DFT results

According to r2SCAN+rVV10, the etch step (*O)Si(OH)3 + H2O(g) → *OH + Si(OH)4(g) (H2O breaking the last Si-O back bond, with a neighbouring group of the surface as the proton's relay; once the site has reacted with 2 H2O) on single-silanol-terminated (101) surface of α-cristobalite SiO$_{2}$ with a hydroxyl density of 4.9 nm⁻² (1.63 nm² cell) (remark: this method missed its lab check on barriers) has an activation barrier (from the adsorbed state) of 1.59 eV, a transition-state energy (relative to the separated reactants) of 0.84 eV and a reverse barrier (from the adsorbed products) of 1.30 eV.